According to rev-vdW-DF2, the reaction Ru(CH2CHCHCH2)(CO)2* → Ru(CH2CHCHCH2)(CO)* + CO* on Ru(0001) has a Ru–C distance in the transition state, breaking bond of 2.41 Å, an absolute value of the transition-state imaginary frequency, frozen slab of 106 cm-1, a net charge on the adsorbate at the saddle point (Bader partitioning) of -0.55 e and a change in forward activation energy on including zero-point energy of 0.06 eV.